We ran PBEsol on Li<sub>2</sub>ZnHfS<sub>4</sub> (P-42m) (remark: doubtful) and found that its harmonic average of the effective mass of holes over crystal directions is 1.287 m_0.
We ran r2SCAN on LaLu<sub>2</sub>NbO<sub>7</sub> (Cmcm) (remark: doubtful: the cell isn't fully relaxed) and found that its harmonic average of the effective mass of holes over crystal directions is 1.768 m_0 and its formation energy referenced to the Cmcm phases of La<sub>3</sub>NbO<sub>7</sub> and Lu<sub>3</sub>NbO<sub>7</sub> is -40.81 meV/atom.
We ran r2SCAN on HgAsP (R3m) (remark: doubtful) and found that its harmonic average of the effective mass of holes over crystal directions is 0.323 m_0.
When SrScAgSeTe<sub>2</sub> (Cmcm) is calculated with r2SCAN+D3(BJ)-ATM, the harmonic average of the effective mass of holes over crystal directions is 0.315 m_0.
When SrLa<sub>2</sub>SnO<sub>6</sub> (P2<sub>1</sub>/c) is calculated with N12 (remark: doubtful), the harmonic average of the effective mass of holes over crystal directions is 1.936 m_0.
When In<sub>4</sub>Se<sub>3</sub>S (P2/m) is calculated with vdW-DF2, the harmonic average of the effective mass of holes over crystal directions is 0.162 m_0.
When Y<sub>2</sub>BiCu<sub>3</sub>O<sub>6</sub> (C2/m) is calculated with r2SCAN, the harmonic average of the effective mass of holes over crystal directions is 1.738 m_0 and the formation energy referenced to the R-3m phases of YCuO<sub>2</sub> and BiCuO<sub>2</sub> is -9.712 meV/atom.
When a sheet of AlPSiS (P3m1) (1 layer) is calculated with LDA, the harmonic average of the effective mass of holes over crystal directions is 2.048 m_0.
We ran PBEsol on LaHfSbO<sub>6</sub> (P312) (remark: doubtful: two programs disagree under PBEsol) and found that its harmonic average of the effective mass of holes over crystal directions is 4.844 m_0.
When MgSnSb<sub>2</sub> (I-42d) is calculated with SCAN, the harmonic average of the effective mass of holes over crystal directions is 0.109 m_0.
We ran SCAN+rVV10 on Tl<sub>2</sub>PbI<sub>4</sub> (C2/m) (remark: doubtful) and found that its harmonic average of the effective mass of holes over crystal directions is 0.932 m_0.
We ran TASK on BaSrSnTiO6 (F-43m) (remark: doubtful) and found that its harmonic average of the effective mass of holes over crystal directions is 1.100 m_0.
When Ag<sub>2</sub>In<sub>2</sub>TeS<sub>3</sub> (C2) is calculated with PBEsol (remark: doubtful: the gap is so narrow that the bands may be inverted), the harmonic average of the effective mass of holes over crystal directions is 0.115 m_0.
When NaSrBi (P-62m) is calculated with PBEsol (remark: doubtful: the gap is so narrow that the bands may be inverted), the harmonic average of the effective mass of holes over crystal directions is 0.085 m_0.
When Sr<sub>3</sub>CaS<sub>2</sub>Cl<sub>4</sub> (Pm) is calculated with r2SCAN+D3(BJ) (remark: doubtful), the harmonic average of the effective mass of holes over crystal directions is 1.217 m_0.
When Cd<sub>2</sub>HgSSe<sub>2</sub> (I-4m2) is calculated with SCAN, the harmonic average of the effective mass of holes over crystal directions is 0.115 m_0.
When Ag<sub>3</sub>Cd<sub>2</sub>HgP<sub>3</sub>S<sub>12</sub> (C2) is calculated with r2SCAN, the harmonic average of the effective mass of holes over crystal directions is 0.749 m_0 and the formation energy referenced to the I-4 phases of AgHgPS<sub>4</sub> and AgCdPS<sub>4</sub> is -0.096 meV/atom.
We ran BLYP+D3 on Bi<sub>4</sub>Sb<sub>2</sub>Se<sub>9</sub> (C2/m) and found that its harmonic average of the effective mass of holes over crystal directions is 0.715 m_0.
When InScAl<sub>2</sub>O<sub>6</sub> (Cm) is calculated with PBEsol, the harmonic average of the effective mass of holes over crystal directions is 2.627 m_0.
We ran HSE12s on RbAuS2 (P4/mbm) (remark: doubtful) and found that its harmonic average of the effective mass of holes over crystal directions is 1.028 m_0.
When ZnSnSiO<sub>5</sub> (C2/c) is calculated with LAK (remark: doubtful), the harmonic average of the effective mass of holes over crystal directions is 1.437 m_0.
We ran r2SCAN+rVV10 on an atomically thin sheet of Mg<sub>2</sub>Ga<sub>2</sub>S<sub>2</sub>Se<sub>3</sub> (P-3m1) (layer number N = 1) and found that its harmonic average of the effective mass of holes over crystal directions is 0.394 m_0.
We ran N12 on Cs<sub>2</sub>Rb<sub>4</sub>Au<sub>6</sub>Sb<sub>3</sub>As (Pm) (remark: doubtful) and found that its harmonic average of the effective mass of holes over crystal directions is 0.505 m_0.
We ran r2SCAN on Ba4Mg4Si3Ge (Pm) (remark: doubtful: the gap is so narrow that the bands may be inverted) and found that its harmonic average of the effective mass of holes over crystal directions is 0.236 m_0.
When KPbF<sub>2</sub>Br (Cmcm) is calculated with HSE06 (remark: doubtful), the harmonic average of the effective mass of holes over crystal directions is 2.117 m_0.
We ran LDA on SnZnSSe (R3m) and found that its harmonic average of the effective mass of holes over crystal directions is 0.404 m_0.
When AgCuAl<sub>2</sub>Se<sub>4</sub> (I-42m) is calculated with LDA, the harmonic average of the effective mass of holes over crystal directions is 0.237 m_0.
When RbNaCdO<sub>2</sub> (C2/c) is calculated with r2SCAN+D3(BJ)-ATM, the harmonic average of the effective mass of holes over crystal directions is 1.395 m_0.
When SrCaCdP2 (Cmc21) is calculated with r2SCAN, the harmonic average of the effective mass of holes over crystal directions is 0.377 m_0, the isotropic shear modulus μ (Hill approximation) is 33.21 GPa, the VRH-averaged elastic modulus E is 81.60 GPa, the VRH Poisson's ratio is 0.229, the aggregate compressional wave velocity V<sub>P</sub> is 4.857 km s⁻¹ and the v<sub>t</sub> (polycrystal) is 2.882 km s⁻¹.
When In3GaSb2As2 (Amm2) is calculated with HISS+SOC, the harmonic average of the effective mass of holes over crystal directions is 0.116 m_0 and the formation energy referenced to the Amm2 phases of In<sub>3</sub>GaAs<sub>4</sub> and In<sub>3</sub>GaSb<sub>4</sub> is 4.071 meV/atom.
When Pb<sub>4</sub>CdTe<sub>2</sub>Se<sub>3</sub> (Cm) is calculated with r2SCAN, the harmonic average of the effective mass of holes over crystal directions is 0.210 m_0.
When Al<sub>5</sub>PSb<sub>4</sub> (I-4) is calculated with mTASK, the harmonic average of the effective mass of holes over crystal directions is 0.296 m_0.